Simulation summary

ordered NiGe0.5Si0.5 (space group P21/m) by MACE-MPA-0 (machine-learned potential) → bulk modulus 150 GPa
ordered Ge0.1Si0.9 (space group Cm) by GFN1-xTB (tight binding) → bulk modulus 83 GPa
Cd2Hg3Zn3S8 (space group P3m1) by MACE-MPA-0 (machine-learned potential) → bulk modulus 54 GPa
Mo4S3Se2Te3 (space group P3m1) by PBE+D3(BJ) → bulk modulus 57 GPa
W2CSi (space group P-6m2) by PET-MAD-S 1.6 (machine-learned potential) → bulk modulus 278 GPa
yttrium oxide iodide (YOI) (space group P4/nmm) by r²SCAN+D3(BJ) → bulk modulus 36 GPa
CuAu7 (space group Fm-3m) by GGA-PBE → bulk modulus 141 GPa
La4AlGa3O12 (space group R-3) by MACE-MPA-0 (machine-learned potential) → bulk modulus 176 GPa
Ru2Sb2TeS (space group P21) by PET-OMat-S (machine-learned potential) → bulk modulus 117 GPa
Zn4SnSiO8 (space group F-43m) by MACE-MPA-0+D3(BJ) (machine-learned potential) → bulk modulus 168 GPa
ordered AlAs0.5Sb0.5 (space group P3m1) by MACE-MPA-0 (machine-learned potential) → bulk modulus 61 GPa
ordered InSe0.5S0.5 (space group Pmn21) by r²SCAN+D3(BJ)-ATM → bulk modulus 30 GPa
Mg2CdZnS4 (space group P3m1) by SevenNet-0+D3(BJ) (machine-learned potential) → bulk modulus 62 GPa
AgHf2N3 (space group R-3m) by GGA-PBEsol → bulk modulus 189 GPa
Na6AuAgO4 (space group Cmmm) by GGA-PBE → bulk modulus 38 GPa
HfNiGeSi (space group Pmn21) by MACE-MPA-0 (machine-learned potential) → bulk modulus 97 GPa
AlGa3Sb4 (space group P-43m) by PET-OMat-S (machine-learned potential) → bulk modulus 47 GPa
Tl3Br2I (space group P-6m2) by GGA-PBEsol → bulk modulus 20 GPa
BaSrCa2F8 (space group P2/m) by SevenNet-0+D3(BJ) (machine-learned potential) → bulk modulus 70 GPa
ordered Sn0.5Ge0.25Si0.25 (space group R3m) by GGA-PBE → bulk modulus 50 GPa
GaAlSbAs (space group I212121) by LDA → bulk modulus 64 GPa
Sn2SiGeO8 (space group Immm) by LDA → bulk modulus 232 GPa
KNaMn2Fe2As4 (space group Cmm2) by SevenNet-0 (machine-learned potential) → bulk modulus 43 GPa
Al4PAs2Sb (space group P3m1) by GGA-PBE → bulk modulus 64 GPa